Computed values

An O atom (bonded to 3 Ga at 1.90 to 1.98 Å) in melt-quenched amorphous InGaZnO4 (quench rate 3 K/ps) (defect-free, quenched sample 3) was studied in r²SCAN with semicore states (remark: such values missed their lab check; a learned potential made the glass), where its quadrupole coupling C_Q of ¹⁷O equals 3.41 MHz.